[r2SCAN+rVV10] rearranged, initially bare m-ZrO2(001) slab with O replaced at an areal density of 5.6 nm⁻² by 2 Cl per O, 1.07 nm² slab cell (remark: a rebuilt layer, which a real surface needn't reach; from a provisional projection): mean Cl-Zr ICOHP (added Cl bonded to 2 Zr) = -3.14 eV, mean Cl-Zr bond order ICOBI (added Cl bonded to 2 Zr) = 0.51